formula; symmetry; system; functional; calculated VBM–CBM gap [eV]; lab value
TaWC₂ (tantalum tungsten carbide); P-6m2; (11-20) facet, film 7.4 angstroms in thickness; HSE06; 0.00; -
intermetallic Zr₅TiZn₄; P4/mmm; (110) facet, film 4.6 angstroms in thickness; HSE12; 0.00; -
RhAsS; Pca2₁; (010) facet, film 11.5 angstroms in thickness; HSE06; 0.82; bulk RhAsS (phase not stated): band gap = 1.2 eV
Mg6ZnGa2; P-62m; -; HSE06; 0.00; -
SnGe₇Se₈; Cm; -; PBE0; 2.14; -
Pt₂MoSe₂S₃Te; P1; -; HSE06; 0.70; -
Ga₂Si₂O₇; P2₁/c; (010) facet, film 4.7 angstroms in thickness; HSEsol; 4.25; -
intermetallic PdAu₄Al; Amm2; -; HISS+SOC; 0.00; -
Nb₃TeCl₇; P-3m1; two-dimensional structure, 2 layers thick; rVV10; 0.70; -
Hf₂PtGe₂ (hafnium platinum germanide); C2/m; -; PBEsol; 0.00; -
PtNi2; I41/amd; -; r²SCAN; 0.00; -
HfSSe; Cm; two-dimensional structure, 2 layers thick; HSE06+D3; 1.47; -
intermetallic BaPd₂Au; R-3m; (11-20) facet, film 11.6 angstroms in thickness; HISS; 0.00; -
intermetallic Y₂InSn₂; P4/mbm; (100) facet, film 3.9 angstroms in thickness; HISS; 0.00; -
MgScRhZn; F-43m; -; PBEsol; 0.00; -
Hf₂Zr₂Nb₃N₇ (hafnium zirconium niobium nitride); C2/m; (001) facet, film 14.0 angstroms in thickness; optB88-vdW; 0.00; -
intermetallic CaPtAl₄; Cmcm; (110) facet, film 12.1 angstroms in thickness; HISS; 0.00; -
NbGeTe4; Cmc21; -; HSE12s; 0.00; -
RuH (ruthenium hydride); Fm-3m; (110) facet, film 8.4 angstroms in thickness; r²SCAN; 0.00; -
intermetallic Hf₂Co₂In; -; slab cut parallel to the (100) plane, roughly 7 angstroms thick, using the ordered phase's crystallographic axes; HSEsol; 0.00; -
NbAsO5; P4/n; (100) surface, 16.5 Å film; HSE12+SOC; 4.58; -
Sc₂SiGeO₇; Imma; -; HSE06; 5.40; -
LaRh2Si2N; I4/mmm; -; HSE06; 0.00; -
intermetallic Mg₇In₂Ga₂; C2/m; (100) facet, film 6.8 angstroms in thickness; HSE06; 0.00; -